With GGA-PBEsol, we obtain for zirconium diselenide (ZrSe2) in P4_2/nmc a length of lattice vector a of 4.589 Å, a c-axis length of 6.606 Å, a ρ of 5.948 g/cm³, an average nearest-neighbor distance of 2.671 Å and a shortest Zr nearest-neighbor distance of 2.671 Å. Experimentally, ZrSe2 (hexagonal, P-3m1) has a density of 5.48 g/cm³.